First-principles data

Crystal & Symmetry & Theory & Formation energy [eV per atom] \\
\hline
Zr$_{2}$Pd$_{2}$CuAuIn$_{2}$ & P$\bar{4}$m2, No. 115 & r2SCAN & -0.6 \\